Computed values

compound; space group; system; functional; electronic DOS in a window of about ±0.2 eV centered on the Fermi energy [states/eV per atom]
RuO2; C2/m, No. 12; +0.5% biaxial strain parallel to (001); WC; 0.553